Simulation summary

rutile germania, F–N defect pair (F_O–N_O), q = 0, C2v by HSE06 at r²SCAN's lattice -> average distance between the defect N atom and 3 neighboring Ge atoms 1.819 Å, minimum F-Ge bond distance at the defect site 1.975 Å